Calculated properties

At the MS1 level, a sheet of CaSb2F12 (P-1) (1 layer) shows an electron affinity of 5.21 eV.
According to HSE06, the point defect Ti_{Sc} (site 2 of 2) in AlSc4YN6 (Pmmm, No. 47) (on 1 of 8 sublattice sites) has a computed widest gap near the Fermi level of 0.827 eV and a computed gap between filled and empty levels of 0.000 eV.
At the HSE06 level, LuH3 (P-3c1) shows a computed gap between filled and empty levels of 0.032 eV.
According to HSE06, MgCd5Te6 (P2) has a computed widest gap near the Fermi level of 1.798 eV and a computed gap between filled and empty levels of 1.798 eV.
At the SevenNet-0 (machine-learned potential) level, a Ti3NSe(110) slab (Cmcm, No. 63) (6.1 Å thick film) shows a surface energy of 1.49 J/m².
According to r2SCAN, a neutral Ga vacancy in MnAu2Ga (Fm-3m) (32-atom cell) has a density of states within about 0.4 eV of the Fermi level of 0.350 states/eV per atom, a spin polarisation near the Fermi level of -15.86 %, a net spin moment of the cell of 34.56 μB and a largest spin moment on one atom of 4.360 μB.
According to PBEsol, the point defect Sn_{Nb} in NbAlSrO5 (C2/c, No. 15) (on 1 of 4 sublattice sites) has a substitution energy of 6.02 eV.
According to LDA, the point defect Si_{N} (next to 1 Al and 3 Ga) in ordered In0.125Ga0.625Al0.25N (P-4m2, No. 115) (on 1 of 16 sublattice sites) (remark: doubtful) has a computed widest gap near the Fermi level of 0.560 eV.
According to r2SCAN, the point defect Ge_{In} (site 2 of 4) in ordered In0.75Ga0.25As (Amm2, No. 38) (on 1 of 12 sublattice sites) has a lattice constant a of 4.238 Å, a lattice constant b of 16.93 Å, a lattice constant c of 11.99 Å, a mean distance from the doped site to its 4 nearest neighbours of 2.519 Å and a change in volume per atom of -0.363 %.
According to r2SCAN+SOC, Pt5Zn2Al (Pbam) has a density of states within about 0.4 eV of the Fermi level of 0.359 states/eV per atom.
According to PBEsol, a RuTa3(110) slab (Fm-3m, No. 225) (4.5 Å thick film) has a surface energy of 2.69 J/m².
According to HSE06, a neutral Sc-on-Ga antisite in Sc4AgZnGa2 (R-3m) (32-atom cell, from the pure elements) (remark: doubtful: it includes the strain energy of another functional's geometry) has a formation energy of 2.53 eV.
At the r2SCAN+rVV10 level, a VInCsCl6(11-20) slab (P312, No. 149) (9.8 Å thick film) (remark: not the ground state; doubtful: the cell's symmetry or starting geometry may have kept it from a lower structure) shows a magnetic moment of 0.26 μB per atom.
According to r2SCAN, the point defect V_{Hf}^0 (8-fold site) in InRh4Hf3 (R-3m, No. 166) (32-atom supercell, referenced to the pure elements) has a formation energy of 2.74 eV.
According to mBEEF, a neutral S vacancy (site 2 of 3) in HfSn3S7Se (R3m) (24-atom cell, from the pure elements) (remark: doubtful: it includes the strain energy of another functional's geometry) has a formation energy of 1.36 eV.
According to r2SCAN, an orthorhombic dichromium boride(010) slab (7.3 Å thick film) has a surface energy of 3.78 J/m².